{"formula": "boron nitride", "sg": "F-43m", "case": "Cr_B defect, charge 0, spin 3/2, about C2v symmetry, nucleus: N with 4 B at 1.53 to 1.57 Å, 3.99 Å from the atom with the most spin, mean of 2 alike", "xc": "r2SCAN on HSE06 geometries", "remark": "in a test radical the isotropic part was over 25% off the all-electron value", "isotropic part of the nitrogen-14 hyperfine tensor [MHz]": 2.44, "¹⁴N anisotropic hyperfine constant b (A∥ = a + 2b) [MHz]": 0.28}
{"formula": "4H-SiC(11-20) with all other surface sites terminated by H", "case": "reaction CH3* + H* → CH2* + H2(g) (elimination from an adsorbed fragment; the group's H leaves with the other site's H) at two bonded surface atoms (Si-CH3 and C-H), 1.07 nm² cell", "xc": "r2SCAN+rVV10", "change in outward electric dipole moment per cell on forming the activated complex from the unreacted surface [e Å]": -0.03}